DFT results

| formula | space group | theory | formation energy [eV/atom] |
|---|---|---|---|
| tetragonal FeCoPtNi | P4mm, tetragonal | PET-OMat-S (machine-learned potential) | -0.06 |